Task: estimate the hybrid DFT (HSE06) result for SrCuBi in P63/mmc.
Answer: net magnetization 0.0 μB/atom

Q: What does PBE0 give for LaCd2SbO6 in R3?
A: The net magnetization is 0.0 μB/atom.

Task: estimate the r2SCAN+rVV10 result for KSnAs in P63mc.
Answer: net magnetization 0.0 μB/atom

Task: estimate the rev-vdW-DF2 result for NbMoTe$_4$ in Pm.
Answer: net magnetization 0.0 μB/atom

Q: What does DFT (r2SCAN) give for KPtP in P6$_3$/mmc?
A: The net magnetization is 0.0 μB/atom.

Task: estimate the DFT (r2SCAN) result for Ca$_3$AgSi$_5$ in P-62m.
Answer: net magnetization 0.0 μB/atom

Task: estimate the DFT (r2SCAN) result for LiZrPt2 in Fm-3m.
Answer: net magnetization 0.0 μB/atom

Task: estimate the DFT (r2SCAN) result for orthorhombic Ta$_3$N$_5$.
Answer: net magnetization 0.0 μB/atom

Task: estimate the r2SCAN+rVV10 result for KZnC$_3$Sb in P-3m1.
Answer: net magnetization 0.0 μB/atom

Q: What does DFT (r2SCAN) give for CdI2-type IrTe$_2$?
A: The net magnetization is 0.0 μB/atom.

Task: estimate the DFT (r2SCAN) result for LiMg2IO6 in R3.
Answer: net magnetization 0.0 μB/atom

Task: estimate the DFT (r2SCAN) result for NaAg$_2$Cl$_3$ in I4/mmm.
Answer: net magnetization 0.0 μB/atom